Calculations on SnNiSb2S6 (space group Pmn2_1) with r2SCAN+rVV10 yield a volumetric mass density of 4.71 g/cc, an energy relative to competing phases of 18 meV per atom and a cohesive energy of the solid of 3.64 eV atom⁻¹.
With r²SCAN, we obtain for the indium carbide In8C (space group R-3m) a magnetization M of 0.00 μB per atom.
With r²SCAN, we obtain for Zn2ZrO4 (space group Pc) an enthalpy of formation of -2.50 eV atom⁻¹.
Calculations on Al3CO2 (space group R-3m) with r2SCAN+rVV10 yield an enthalpy of formation of -1.65 eV atom⁻¹.
Calculations on FeMn2LaSr2O9 (space group P-3c1) with r2SCAN+U yield a volumetric mass density of 6.06 g/cc and an energy relative to competing phases of -4 meV per atom.
Calculations on Ba3Ca4Gd3Lu3NiTe12 (space group R3) with r²SCAN (remark: the magnetic order is undecided) yield a maximum magnetic moment on an individual atom of 7.07 μB, a saturation magnetization of 0.09 T and a magnetic energy difference ΔE = E_other − EFM (lowest-energy other order) of -16 meV per magnetic atom.
With r²SCAN, we obtain for TiGe3N5 (space group P6_3/mmc) an enthalpy of formation of -0.28 eV atom⁻¹.
With r2SCAN+rVV10, we obtain for CoGeNS2 (space group C2/m) an enthalpy of formation of -0.21 eV atom⁻¹.
Calculations on CrTiSiO5 (space group C2/c) with r2SCAN+U yield a volume per atom of 11.2 Å3/atom.
Calculations on ScIn5S4 (space group Pm) with r2SCAN+rVV10 yield a magnetization M of 0.00 μB per atom.
Calculations on calcium magnesium oxide (space group Pmmn) with r²SCAN yield a magnetization M of 0.00 μB per atom.
With r2SCAN+rVV10, we obtain for the mercury niobium oxide HgNb2O6 (space group Pbcn) an enthalpy of formation of -2.39 eV atom⁻¹.
Calculations on the barium manganese fluoride BaMn4F11 (space group P2_1) with HSE yield a calculated direct gap Eg^dir of 1.52 eV.
Calculations on Mg2SiO4 (space group Cmc21) with r²SCAN yield a magnetization M of 0.00 μB per atom.
With PBEsol with ACBN0's U's, we obtain for the lithium mercury sulfide Li4HgS3 (space group Amm2) a mean Hubbard parameter U for the p states of the most electronegative anion (ACBN0) of 5.1 eV.
With r²SCAN, we obtain for Mg2TaO4 (space group Cc) an enthalpy of formation of -2.91 eV atom⁻¹.
Calculations on the chromium niobium oxide CrNb6O4 (space group I4mm) with r²SCAN yield a volumetric mass density of 7.69 g/cc, an energy relative to competing phases of 68 meV per atom, a cohesive energy of the solid of 6.40 eV atom⁻¹ and a N(EF) of 0.35 per eV per atom.
Calculations on In2WN2 (space group P-3m1) with r²SCAN yield a volume per atom of 15.9 Å3/atom.
With r2SCAN+rVV10, we obtain for GeTeSe (space group Pmmn) an enthalpy of formation of -0.10 eV atom⁻¹.
Calculations on CuSiS (space group P-3m1) (no spin) with r²SCAN yield a volumetric mass density of 3.84 g/cc, a cohesive energy of the solid of 4.08 eV atom⁻¹ and a N(EF) of 0.056 per eV per atom.
With r2SCAN+U, we obtain for cobalt arsenate (space group P-1) a magnetization M of 0.00 μB per atom.
Calculations on titanium triselenide (space group P2_1/m) with r2SCAN+rVV10 yield an enthalpy of formation of -0.96 eV atom⁻¹.
With r2SCAN+U, we obtain for Ni3Cr2O6 (space group C2/m) a volumetric mass density of 5.84 g/cc and an energy relative to competing phases of 64 meV per atom.
With r²SCAN, we obtain for CrVO5P (space group C2/c) a calculated bandgap of 0.63 eV.